Calculated properties

ωB97M-V//ωB97X-D3(BJ) run on gaseous Sc(SH)⁻, anion of: (sulfanyl)scandium finished: ground-state spin multiplicity = 2
r²SCAN+rVV10 run on freestanding (011)-oriented monoclinic Hf₀.₅Zr₀.₅O₂ (P21/c) thin film with a thickness of 7 cation layers, Hf and Zr in alternate planes, bare (remark: this method missed its lab check) finished: change from the bulk in the spacing between cation layers 1 and 2 (counted from the face with the higher vacuum level) = -5.4 %, change from the bulk in the spacing between cation layers 2 and 3 (counted from the face with the higher vacuum level) = 1.8 %, change from the bulk in the spacing between cation layers 3 and 4 (counted from the face with the higher vacuum level) = 0.6 %, change from the bulk in the spacing between cation layers 4 and 5 (counted from the face with the higher vacuum level) = -2.4 %, change from the bulk in the spacing between cation layers 5 and 6 (counted from the face with the higher vacuum level) = 5.5 %, change from the bulk in the spacing between cation layers 6 and 7 (counted from the face with the higher vacuum level) = -16.5 %
r²SCAN+rVV10//rev-vdW-DF2 run on *Al(C₂H₅)₃Cl + *RuCl(CO)₃ → *Al(C₂H₅)₂Cl + *Ru(C₂H₅)Cl(CO)₃ on Al-terminated RuAl(100) (remark: this method puts whole depositions too far uphill; a pose with a barely broken bond is lower) finished: reaction energy (each species adsorbed separately) = 0.18 eV
CCSD(T)//ωB97X-D3(BJ) run on dissociative electron ionisation of an isolated SiOI molecule into SiI⁺, atomic oxygen and 2 outgoing electrons (remark: not checked against measurements) finished: thermochemical threshold energy at 0 K = 12.78 eV
DFT-LDA run on perovskite phase of SrHfO₃, (111) film at 0% biaxial strain, space group Pnma, pseudocubic axes a ≤ b ≤ c, single domain at 0 K and fixed strain (remark: not checked against measurements) finished: permittivity between fields of ±1 MV/cm (normal to the film) = 29.2, polarization induced by 1 MV/cm (normal to the film) = 2.50 μC/cm², energy density stored at 1 MV/cm (normal to the film) = 1.25 J/cm³
ωB97M-V/SMD//B3LYP-D4 run on aqueous SiF₃-OSi(OH)F₂ + HF₂⁻ reaction (Si–O cleavage, SiO₂ cluster model), 3 further explicit waters, etchant at 1 mol/L, associative path (remark: this method missed its lab check) finished: electronic energy of the product complex relative to the separated reactants = -148.1 kJ/mol
ωB97M-V//PBE0-D3(BJ) run on the gas-phase reaction GaMe3 + NH3 → GaMe2(NH2) + CH4 (remark: not checked against measurements) finished: reaction enthalpy at 298 K = -63.7 kJ/mol, Gibbs energy of reaction at 298 K and 1 bar = -61 kJ/mol, Gibbs energy of reaction at 500 K and 1 bar = -60 kJ/mol, Gibbs energy of reaction at 700 K and 1 bar = -60 kJ/mol
RPBE-D3//r²SCAN+rVV10 run on SiH4 adsorbed on Si(110), with one H on each top Si atom, coverage 0.80 per nm², intact (remark: not checked against measurements) finished: adsorption energy (negative if bound) = -0.15 eV
r²SCAN + SOC + Boltzmann transport with a constant relaxation time run on TaOsTe₄ [Pmn2₁, no. 31], r2SCAN structure, axes a < b < c (remark: the same calculation in r2SCAN missed its lab check on Hall coefficients for a constant mean free path; without dispersion, so weakly bound layers or chains may lie too far apart; so anisotropic that a polycrystal's value can lie far from the mean) finished: ordinary weak-field Hall coefficient at 295 K (negative if electron-like) (field along a) = -12.3 ×10⁻¹⁰ m³/C, ordinary weak-field Hall coefficient at 295 K (negative if electron-like) (field along b) = 23.2 ×10⁻¹⁰ m³/C, ordinary weak-field Hall coefficient at 295 K (negative if electron-like) (field along c) = 3.30 ×10⁻¹⁰ m³/C, ordinary weak-field Hall coefficient at 295 K (negative if electron-like) (averaged over directions) = 4.75 ×10⁻¹⁰ m³/C
r²SCAN+rVV10 run on polar orthorhombic (Pca21) ZrO2 with Zn on 9.38% of the cation sites and compensating vacancies on 4.69% of the O sites, stress-free, one quasi-random Zr29Zn3O61 cell, lowest unconstrained path found for polarization reversal in 32 formula units (remark: not checked against measurements) finished: switching barrier = 49.6 meV per formula unit
r²SCAN+rVV10 run on W(110) with 5.3 Cl per nm² on its terrace, etch step *WCl5 + *Cl → WCl6(g) (the W is an adatom, and takes Cl from the terrace), 1.13 nm² cell (remark: not checked against measurements) finished: reaction energy (to the separated products) = 6.39 eV, reaction energy (to the adsorbed products, before desorption) = 2.84 eV, desorption energy of the gaseous product = 3.55 eV, reaction energy (to the adsorbed product in its lowest form found) = 1.38 eV, desorption energy of the gaseous product (from its lowest adsorbed form found) = 5.01 eV
r²SCAN+rVV10//rev-vdW-DF2 run on cyclo[CCHCHCHCHCH] adsorbed on Si-terminated C54-TiSi2(111) precovered with 18.4 Si per nm², 1.36 nm² cell (remark: the same calculation in rev-vdW-DF2 missed its lab check on clean surfaces; the surface itself rearranges; the layer rearranges into a lower form than its reference; an adsorbed state may be short-lived; the layer is metastable) finished: formation energy (against CH4(g) and H2(g)) = 6.19 eV, change in adsorption energy from the clean surface (positive if weaker) = -0.84 eV
PBEsol at r²SCAN's lattice run on zinc oxide (ZnO), Oᵢ defect, charge 0, C1 but nearly Cs symmetry, local vibrational mode: the highest of 4, mainly a stretch of O-O (remark: its lab check passed, but had no case like this) finished: harmonic wavenumber = 925 cm-1
HSE06 on r²SCAN geometries run on a-In–Ga–Zn–O with cation ratio In:Ga:Zn = 3:1:2, O atom (bonded to 2 In, 1 Ga and 1 Zn; 2.86 Å from the defect) at an O vacancy (charge +2; the missing O was bonded to 3 In and 1 Zn; nearest metals In at 2.4 Å, In at 2.4 Å, In at 2.4 Å, Zn at 2.9 Å and In at 3.2 Å) (remark: such values missed their lab check; a learned potential made the glass) finished: quadrupole coupling C_Q of ¹⁷O = -4.07 MHz
r²SCAN + one-dimensional multiphonon theory with HSE06 coupling run on wurtzite AlN [P63mc], interstitial H, net spin 1 μB at charge 0 and 0 μB at charge -1 (remark: one charge is never the lowest (negative U); such values missed their lab check badly, and real capture can be far faster) finished: direct multiphonon capture cross-section at 300 K (electron capture at charge 0) = 6.2e-19 cm²
r²SCAN+rVV10 run on wurtzite AlN with Er on 41.7% of the cation sites, stress-free, one quasi-random Al28Er20N48 cell finished: mean Bader charge of Al = 2.48 e, mean Bader charge of Er = 1.89 e, mean Bader charge of N = -2.23 e
harmonic transition-state theory on optB88-vdW//rev-vdW-DF2 run on the reaction CH3NH* → CH3* + NH* on Sc/Si-terminated ScSi(010) (axes c < a < b) (remark: the same calculation in rev-vdW-DF2 missed its lab check on barriers; the program warned about an electronic state) finished: log10 of the backward rate constant in s⁻¹ (300 °C, per site at unit coverages) = -2.9
HISS run on nitrogen substituting for oxygen near the interface of amorphous Al₂O₃ on amorphous InGaZnO₄, 0.2 Å into the amorphous InGaZnO4 from interface 1 (remark: one site in one model; a metastable level in HSE06; the same calculation in HSE06 missed its lab check) finished: transition level above valence band of amorphous InGaZnO4 (+1/0) = 2.41 eV
CCSD(T)//ωB97X-D3(BJ) run on cleavage of the TiH₂–O bond in gas-phase Ti(O)H₂ (remark: not checked against measurements; some of this molecule's thresholds have a large triples correction) finished: bond dissociation energy at 0 K = 7.30 eV
ωB97M-V//ωB97X-D3(BJ) run on reaction CrOBr⁺(g) → CrO⁺(g) + Br(g) (remark: not checked against measurements; a ground state's spin is unsure) finished: dissociation energy at 0 K = 2.47 eV
r²SCAN+rVV10 run on SiH(NMe2)3 adsorbed on Ir(111), with a quarter layer of O in fcc hollows (2×2), coverage 0.98 per nm², intact (remark: at best metastable, as a reacted form is lower in r2SCAN+rVV10) finished: shortest bond from adsorbate H to surface Ir = 1.70 Å, largest change in Si-H bond length on adsorption = 0.201 Å, largest change in Si-N bond length on adsorption = -0.030 Å
r²SCAN on r²SCAN+rVV10 geometries run on Mo(110) (clean surface), surface Mo atom (bonded to 10 Mo, and to Ru of the adsorbate; 0.1 Å above the adsorbate-free surface's top heavy atom; one of 4 alike) beside the adsorbed product of the step RuCp2 → Ru(C5H5)* + C5H5*, coverage 0.89 per nm² (remark: the product may have lower forms) finished: Bader charge of Mo (ground state) = 0.12 e, Bader charge of Mo (with the core hole, counting its charge) = -0.36 e
scalar-relativistic Hartree-Fock run on two-atom system of uncharged In and Ta in free space, lowest electronic state found, classical scattering by the repulsive part of the potential, by centre-of-mass energy (remark: not checked against measurements) finished: momentum-transfer cross section (at 100 eV) = 5.57 Å², momentum-transfer cross section (at 300 eV) = 3.53 Å², momentum-transfer cross section (at 1000 eV) = 2.03 Å², momentum-transfer cross section (at 3000 eV) = 1.14 Å²
PBE0-D3(BJ)/SMD//B3LYP-D4 with no outer waters run on aqueous conversion of [Zn(C2H3O2)2(H2O)4] (octahedral, singlet, ligand bound by 2 carboxyl O) to [Zn(C2H3O2)2(H2O)3] (octahedral, singlet, ligand bound by 3 carboxyl O), balanced by liquid water; ligand, in any protonation state: acetate (remark: not checked against measurements) finished: standard Gibbs energy change at 25 °C = -5.4 kJ/mol
transition-state theory on r²SCAN-D4//PBE0-D3(BJ) with Lindemann falloff run on gas-phase reaction Al(CH2CHCH2)(N(CH3)2)2 → Al(CH2CHCH)(N(CH3)2) + HN(CH3)2 (remark: the same calculation in ωB97M-V missed its lab check on main-group rates; the saddle lies below the separated products) finished: log10 of the rate constant in s⁻¹ (300 °C, in 100 Pa of N2) = -0.4
PBEsol (partly with r²SCAN force constants) + T-matrix and Boltzmann transport run on zinc-blende GeSi [F-43m], interstitial P, ordered model, charge +1, no free-carrier scattering, 1e20 defects/cm³, 300 K, relaxation-time approximation (remark: the same calculation in r2SCAN missed its lab check on dopants that give free carriers; from a small supercell, whose images affect the defect strongly; the real, disordered material conducts heat much less well; the force constants are rough) finished: phonon frequency (below which 50% of the heat is carried) = 1.2 THz, phonon mean free path (below which 50% of the heat is carried) = 1600 nm
transition-state theory on rev-vdW-DF2//r²SCAN+rVV10 run on OH-terminated a-MoO₃ (4.1 OH/nm²) as a model for molybdenum native oxide, reaction O-H* + Mo(NtBu)2(NMe2)2 → O-Mo(NtBu)2(NMe2)* + HNMe2 (Mo(NtBu)2(NMe2)2 = bis(tert-butylimido)bis(dimethylamido)molybdenum), 1.46 nm² cell, gas at 10 Pa (remark: this method missed its lab check on sticking probabilities; an electron probably moves on adsorption; an upper limit; no saddle was found; one patch of a glass that a learned potential made; the adsorbed molecule is an ion) finished: log10 of the net rate per site in s⁻¹, ignoring competing reactions (150 °C) = 4.2, log10 of the net rate per site in s⁻¹, ignoring competing reactions (250 °C) = 4.1, log10 of the net rate per site in s⁻¹, ignoring competing reactions (350 °C) = 4.1, log10 of the net rate per site in s⁻¹, ignoring competing reactions (450 °C) = 4.0
PBEsol ΔSCF on r²SCAN+rVV10 geometries run on SiO₂ (amorphous, dried, strained and exposed Si, free OH: 1.4/nm²), I atom (bonded to Hf; one of 4 alike) of intact adsorbed HfI4, coverage 0.69 per nm² (remark: not checked against measurements; one small patch, and a learned potential made the glass; the surface is metastable, as it has a lower form; at best metastable, as a reacted form is lower) finished: core-level I 3d5/2 binding-energy shift (relative to I bonded to Hf in gaseous HfI4) = -1.15 eV
DD-PBE0 on HSE06 geometries run on IGZO (InGaZnO₄) [P2/m, no. 10], P_O defect, Ga and Zn ordered in rows, charge +2, spin 1/2, on the O site with 2 Ga and 2 Zn at a mean 2.03 Å, about C1 symmetry (remark: this charge is never the stable one) finished: net spin on all the Ga atoms = 0.05 electrons, net spin on all the In atoms = 0.01 electrons, net spin on all the O atoms = 0.33 electrons, net spin on all the P atoms = 0.49 electrons, net spin on all the Zn atoms = 0.12 electrons
PBE0-D3(BJ)//ωB97X-D3(BJ) run on gas-phase dissociative electron attachment e⁻ + BCl3(NHMe2) → BCl2(NHMe2)⁻ (as loosely held pieces) + Cl (remark: not checked against measurements) finished: thermochemical threshold energy at 0 K = 4.77 eV
r2SCAN meta-GGA run on Mg-Ti co-doped wurtzite AlN with 16.7% Mg and 16.7% Ti on the cation sites, (0001) film at +2% biaxial strain, one quasi-random Al32Mg8Ti8N48 cell (remark: the same calculation in r2SCAN+rVV10 missed its lab check) finished: optical permittivity perpendicular to c = 4.99, optical permittivity along c = 5.31
transition-state theory on r²SCAN+rVV10 run on bare TiN(100) slab, reaction [C2H5O]* + Mo(NtBu)2(NMe2)2 → NMe2* + [C2H5O]Mo(NtBu)2(NMe2) (Mo(NtBu)2(NMe2)2 = bis(tert-butylimido)bis(dimethylamido)molybdenum) at a full inhibitor layer of ethanol (bound by EtOH → C2H5O* + ½ H2; 6.7 per nm²), 1.78 nm² cell, gas at 10 Pa (remark: not checked against measurements; from a constrained structure, not a true saddle; the final products' energy is unknown; with estimated vibrations) finished: log10 of the net rate per site in s⁻¹, ignoring competing reactions (150 °C) = -55.0, log10 of the net rate per site in s⁻¹, ignoring competing reactions (250 °C) = -45.9, log10 of the net rate per site in s⁻¹, ignoring competing reactions (350 °C) = -39.7